Q: What does DFT (r2SCAN) give for the (110) face of Cu$_4$Pt$_5$W (P4/mmm, no. 123) (7.8 Å thick film)?
A: The work function is 5.1 eV.

Task: estimate the LAK result for the (110) face of Cu$_2$SiO$_3$ (Cmc2$_1$, no. 36) (14.0 Å thick film).
Answer: calculated bandgap energy 1.3 eV

Q: What does HISS+SOC give for a (001) film of ZrAgAl (about 11 Å thick (on the ordered crystal's own axes), with Cu for the outermost Ag)?
A: The density of electronic states g(E) within roughly 0.2 eV on either side of the Fermi level is 0.354 states/eV per atom.

Task: estimate the DFT (PBEsol) result for Ni$_3$RuLa$_2$Si$_4$ (P$\bar{4}$m2, no. 115).
Answer: E$_{form}$ -0.8 eV/atom